Q: What does r2SCAN with spin–orbit coupling give for Ag1 S3 Sr1 Y1 (C2/m)?
A: The Seebeck coefficient α (undoped, direction of maximum σ, T = 600 K) is -1 uV/K.

Task: estimate the r2SCAN with spin–orbit coupling result for P1 Se1 Th1 (P4/nmm) (remark: The undoped crystal's own electrons and holes change the coefficient by 10 μV/K or more up to 10²¹ per cm³ at 300 K, up to 10²¹ at 600 K and up to 10²¹ at 900 K, and the second set's often at heavier doping and lower temperature too. Those values hang on the overlap, and on giving electrons and holes the same relaxation time. r2SCAN can close a real gap).
Answer: intrinsic Seebeck coefficient along the a axis at 300 K 0 uV/K, intrinsic Seebeck coefficient along the a axis at 600 K 1 uV/K and intrinsic Seebeck coefficient along the a axis at 900 K 3 uV/K

Task: estimate the r2SCAN with spin–orbit coupling result for MoTe2 (P21/m) (remark: The undoped crystal's own electrons and holes change the coefficient by 10 μV/K or more up to 10²⁰ per cm³ at 300 K, up to 10²¹ at 600 K and up to 10²¹ at 900 K, and the second set's often at heavier doping and lower temperature too. Those values, of which some even have their sign reversed, hang on the overlap, and on giving electrons and holes the same relaxation time. r2SCAN can close a real gap).
Answer: intrinsic Seebeck coefficient along the second most conductive axis at 300 K -9 uV/K

Task: estimate the r2SCAN with spin–orbit coupling result for zirconium triselenide (P21/m) (remark: The undoped crystal's own electrons and holes change the coefficient by 10 μV/K or more up to 10¹⁸ per cm³ at 600 K and up to 10¹⁹ at 900 K, and the second set's often at heavier doping and lower temperature too. Those values, of which some even have their sign reversed, hang on the gap, and on giving electrons and holes the same relaxation time. r2SCAN usually makes a gap too narrow. HSE06 gives these bands a gap of 0.93 eV).
Answer: Seebeck coefficient α without doping (third most conductive axis, T = 300 K) 32 uV/K

Q: What does HSE06 with spin–orbit coupling give for Bi3AsS3 (P21/m)?
A: The 900 K thermoelectric power (TEP) without doping is 12 uV/K.

Task: estimate the r2SCAN with spin–orbit coupling result for tantalum trisulfide (P21/m) (remark: The undoped crystal's own electrons and holes change the coefficient by 10 μV/K or more up to 10¹⁹ per cm³ at 300 K, up to 10²⁰ at 600 K and up to 10²⁰ at 900 K, and the second set's often at heavier doping and lower temperature too. Those values, of which some even have their sign reversed, hang on the gap, and on giving electrons and holes the same relaxation time. r2SCAN usually makes a gap too narrow. HSE06 gives these bands a gap of 0.49 eV).
Answer: Seebeck coefficient α without doping (third most conductive axis, T = 900 K) -28 uV/K

Task: estimate the HSE06 with spin–orbit coupling result for Ba1 Cu2 S2 (I4/mmm).
Answer: intrinsic Seebeck coefficient along the a axis at 900 K -566 uV/K and thermopower S (undoped, c direction, 900 K) 661 uV/K

Task: estimate the HSE06 with spin–orbit coupling result for CdAl4As4Se (R3m).
Answer: intrinsic Seebeck coefficient along the a axis at 900 K -561 uV/K and thermopower S (undoped, c direction, 900 K) -518 uV/K

Q: What does r2SCAN with spin–orbit coupling give for lanthanum copper oxytelluride (P4/nmm)?
A: The thermopower S (undoped, c direction, 600 K) is -347 uV/K.

Task: estimate the r2SCAN with spin–orbit coupling result for As1 O1 Se2 Y1 (P4/nmm) (remark: The undoped crystal's own electrons and holes change the coefficient by 10 μV/K or more up to 10¹⁸ per cm³ at 300 K, up to 10¹⁹ at 600 K and up to 10²⁰ at 900 K, and the second set's often at heavier doping and lower temperature too. Those values, of which some even have their sign reversed, hang on the gap, and on giving electrons and holes the same relaxation time. r2SCAN usually makes a gap too narrow).
Answer: 600 K thermoelectric power (TEP) without doping -8 uV/K

Q: What does HSE06 with spin–orbit coupling give for ordered Sn0.5Ge0.5Te (Pnma)?
A: The 600 K thermoelectric power (TEP) without doping is -136 uV/K and the 900 K thermoelectric power (TEP) without doping is -133 uV/K.

Q: What does HSE06 with spin–orbit coupling give for Cu2 Ge1 Hg1 S2 Te2 (Fmm2)?
A: The intrinsic Seebeck coefficient along the a axis at 300 K is -74 uV/K, the intrinsic Seebeck coefficient along the a axis at 600 K is -48 uV/K, the intrinsic Seebeck coefficient along the a axis at 900 K is -30 uV/K, the Seebeck tensor component S_bb at 300 K without doping is -566 uV/K, the Seebeck tensor component S_bb at 600 K without doping is -365 uV/K and the Seebeck tensor component S_bb at 900 K without doping is -280 uV/K.

Task: estimate the HSE06 with spin–orbit coupling result for Ba1 O3 Pd1 Sr1 (C2/m).
Answer: 900 K thermoelectric power (TEP) without doping -779 uV/K

Task: estimate the r2SCAN with spin–orbit coupling result for CaYCuTe2Se (Cmcm) (remark: The undoped crystal's own electrons and holes change the coefficient by 10 μV/K or more up to 10¹⁹ per cm³ at 900 K, and the second set's often at heavier doping and lower temperature too. Those values hang on the gap, and on giving electrons and holes the same relaxation time. r2SCAN usually makes a gap too narrow. HSE06 gives these bands a gap of 1.01 eV).
Answer: intrinsic Seebeck coefficient along the a axis at 300 K -198 uV/K and Seebeck tensor component S_bb at 300 K without doping 168 uV/K

Task: estimate the HSE06 with spin–orbit coupling result for Ag1 Se3 Sr1 Y1 (Cmcm).
Answer: intrinsic Seebeck coefficient along the a axis at 900 K -451 uV/K, Seebeck tensor component S_bb at 900 K without doping -236 uV/K and thermopower S (undoped, c direction, 900 K) 479 uV/K

Q: What does r2SCAN with spin–orbit coupling give for Al2 Sb2 Sr1 (R-3m) (remark: The undoped crystal's own electrons and holes change the coefficient by 10 μV/K or more up to 10¹⁸ per cm³ at 300 K, up to 10¹⁹ at 600 K and up to 10¹⁹ at 900 K, and the second set's often at heavier doping and lower temperature too. Those values, of which some even have their sign reversed, hang on the gap, and on giving electrons and holes the same relaxation time. r2SCAN usually makes a gap too narrow. HSE06 gives these bands a gap of 0.29 eV)?
A: The 300 K thermoelectric power (TEP) without doping is -11 uV/K.

Q: What does HSE06 with spin–orbit coupling give for Bi4Te3S3 (R3m)?
A: The intrinsic Seebeck coefficient along the a axis at 300 K is 5 uV/K, the intrinsic Seebeck coefficient along the a axis at 600 K is -8 uV/K and the intrinsic Seebeck coefficient along the a axis at 900 K is -28 uV/K.

Q: What does r2SCAN with spin–orbit coupling give for MgCd4Te5 (I-4m2)?
A: The intrinsic Seebeck coefficient along the a axis at 600 K is -709 uV/K and the thermopower S (undoped, c direction, 600 K) is -816 uV/K.

Q: What does r2SCAN with spin–orbit coupling give for RbAuCl4 (C2/c) (remark: The holes are so heavy that they may hop rather than move in bands, which the calculation assumes)?
A: The Seebeck coefficient α (undoped, direction of maximum σ, T = 900 K) is -491 uV/K, the intrinsic Seebeck coefficient along the second most conductive axis at 900 K is 514 uV/K and the Seebeck coefficient α without doping (third most conductive axis, T = 900 K) is 717 uV/K.

Q: What does r2SCAN with spin–orbit coupling give for Ag1 Au1 Se3 Te1 (P21/m) (remark: The undoped crystal's own electrons and holes change the coefficient by 10 μV/K or more up to 10¹⁹ per cm³ at 300 K, up to 10²⁰ at 600 K and up to 10²⁰ at 900 K, and the second set's often at heavier doping and lower temperature too. Those values hang on the overlap, and on giving electrons and holes the same relaxation time. r2SCAN can close a real gap. HSE06 gives these bands a gap of 0.28 eV)?
A: The Seebeck coefficient α without doping (third most conductive axis, T = 900 K) is 45 uV/K.

Task: estimate the r2SCAN with spin–orbit coupling result for antimony(III) telluride (C2/m) (remark: The undoped crystal's own electrons and holes change the coefficient by 10 μV/K or more up to 10¹⁹ per cm³ at 600 K and up to 10²⁰ at 900 K, and the second set's often at heavier doping and lower temperature too. Those values, of which some even have their sign reversed, hang on the gap, and on giving electrons and holes the same relaxation time. r2SCAN usually makes a gap too narrow. HSE06 gives these bands a gap of 0.38 eV).
Answer: Seebeck coefficient α without doping (third most conductive axis, T = 900 K) -11 uV/K

Q: What does r2SCAN with spin–orbit coupling give for Nb2 Pd1 S4 Se2 (C2/m) (remark: The undoped crystal's own electrons and holes change the coefficient by 10 μV/K or more up to 10²¹ per cm³ at 300 K, up to 10²¹ at 600 K and up to 10²¹ at 900 K, and the second set's often at heavier doping and lower temperature too. Those values, of which some even have their sign reversed, hang on the overlap, and on giving electrons and holes the same relaxation time. r2SCAN can close a real gap)?
A: The intrinsic Seebeck coefficient along the second most conductive axis at 300 K is -10 uV/K.

Task: estimate the r2SCAN with spin–orbit coupling result for As4 Ca3 Ga2 (Pnnm) (remark: The undoped crystal's own electrons and holes change the coefficient by 10 μV/K or more up to 10¹⁸ per cm³ at 600 K and up to 10¹⁹ at 900 K, and the second set's often at heavier doping and lower temperature too. Those values, of which some even have their sign reversed, hang on the gap, and on giving electrons and holes the same relaxation time. r2SCAN usually makes a gap too narrow. HSE06 gives these bands a gap of 0.77 eV).
Answer: intrinsic Seebeck coefficient along the a axis at 300 K -40 uV/K and Seebeck tensor component S_bb at 600 K without doping -17 uV/K

Task: estimate the HSE06 with spin–orbit coupling result for trigonal BaSi2 (P-3m1).
Answer: intrinsic Seebeck coefficient along the a axis at 300 K -3 uV/K, intrinsic Seebeck coefficient along the a axis at 600 K -8 uV/K, intrinsic Seebeck coefficient along the a axis at 900 K -12 uV/K, thermopower S (undoped, c direction, 300 K) 5 uV/K, thermopower S (undoped, c direction, 600 K) 7 uV/K and thermopower S (undoped, c direction, 900 K) 9 uV/K

Task: estimate the HSE06 with spin–orbit coupling result for Hg1 In1 P1 Se1 (R3m).
Answer: intrinsic Seebeck coefficient along the a axis at 300 K -632 uV/K, intrinsic Seebeck coefficient along the a axis at 600 K -337 uV/K, intrinsic Seebeck coefficient along the a axis at 900 K -219 uV/K, thermopower S (undoped, c direction, 300 K) -880 uV/K, thermopower S (undoped, c direction, 600 K) -440 uV/K and thermopower S (undoped, c direction, 900 K) -290 uV/K

Task: estimate the r2SCAN with spin–orbit coupling result for B2 Li2 Se5 (C2/c).
Answer: intrinsic Seebeck coefficient along the second most conductive axis at 900 K -205 uV/K

Q: What does HSE06 with spin–orbit coupling give for Al2 Ba1 Si2 (Pnma)?
A: The 300 K thermoelectric power (TEP) without doping is 7 uV/K.

Q: What does r2SCAN with spin–orbit coupling give for As1 Cu1 Hf1 Si1 (P4/nmm) (remark: The undoped crystal's own electrons and holes change the coefficient by 10 μV/K or more up to 10²¹ per cm³ at 300 K, up to 10²¹ at 600 K and up to 10²¹ at 900 K, and the second set's often at heavier doping and lower temperature too. Those values, of which some even have their sign reversed, hang on the overlap, and on giving electrons and holes the same relaxation time. r2SCAN can close a real gap)?
A: The 300 K thermoelectric power (TEP) without doping is -5 uV/K.

Q: What does HSE06 with spin–orbit coupling give for Cs1 S4 Sb2 (P-1)?
A: The Seebeck coefficient α without doping (third most conductive axis, T = 900 K) is 53 uV/K.

Q: What does r2SCAN with spin–orbit coupling give for As4 Si1 Te7 (P-3m1) (remark: The undoped crystal's own electrons and holes change the coefficient by 10 μV/K or more up to 10¹⁹ per cm³ at 300 K, up to 10²⁰ at 600 K and up to 10²⁰ at 900 K, and the second set's often at heavier doping and lower temperature too. Those values, of which some even have their sign reversed, hang on the gap, and on giving electrons and holes the same relaxation time. r2SCAN usually makes a gap too narrow. HSE06 gives these bands a gap of 0.17 eV)?
A: The 300 K thermoelectric power (TEP) without doping is 94 uV/K and the 600 K thermoelectric power (TEP) without doping is 4 uV/K.

Q: What does HSE06 with spin–orbit coupling give for bismuth(III) sulfide (R-3m)?
A: The thermopower S (undoped, c direction, 300 K) is 175 uV/K.

Q: What does HSE06 with spin–orbit coupling give for gold monoiodide (P42/ncm)?
A: The intrinsic Seebeck coefficient along the a axis at 900 K is 285 uV/K and the thermopower S (undoped, c direction, 900 K) is -578 uV/K.